Q: What does PBEsol give for Pt on Rh's site at the 1/2⟨110⟩ 60° dislocation in Rh [Fm-3m] (Burgers vector 1/2⟨110⟩, line along ⟨110⟩, glide plane (111), one defect per 8.0 Å of line)?
A: The bulk value of the shortest Pt bond length is 2.69 angstrom and the Löwdin atomic charge on Pt (bulk) is 0.30 e.

Q: What does PBEsol give for Pt on W's site at the 1/2⟨111⟩ screw dislocation in W [Im-3m] (Burgers vector 1/2⟨111⟩, line along ⟨111⟩, one defect per 8.2 Å of line)?
A: The bulk value of the shortest Pt bond length is 2.76 angstrom and the Löwdin atomic charge on Pt (bulk) is 0.41 e.